Computed values

We ran DFT (r2SCAN) on ordered Hg$_{0.5}$Zn$_{0.5}$S (space group P6$_3$mc) (+0.8% [11-20] uniaxial strain) and found that its mean transverse strain is -0.261 %.
We ran DFT (PBEsol) on antiferrodistortive SrTiO$_3$ (-1% [001] uniaxial strain) and found that its mean transverse strain is 0.291 %.
We ran DFT (PBEsol) on Ni2Zn2SbAs (space group P4mm) (-1% uniaxial strain along [001]) and found that its mean transverse strain is 0.332 %.
When Ba$_2$TiSnO$_6$ (space group P4/mmm) (+4.5% [110] uniaxial strain) is calculated with DFT (r2SCAN), the mean transverse strain is -0.915 %.
We ran DFT (PBEsol) on Co$_2$AgAu (space group P-6m2) (+2.25% [1-100] uniaxial strain) and found that its mean transverse strain is -0.799 %.
When ordered SnSi$_{2.5}$Ge$_{2.5}$C (space group R3m) (+1% [0001] uniaxial strain) is calculated with DFT (PBE), the mean transverse strain is -0.195 %.
When C15 ZrZn2 (space group Fd-3m) (-1% uniaxial strain along [001]) is calculated with DFT (PBEsol) (remark: doubtful), the mean transverse strain is 0.289 %.
When YLuO$_3$ (space group R3c) (+1.5% [11-20] uniaxial strain) is calculated with DFT (PBEsol), the mean transverse strain is -0.516 %.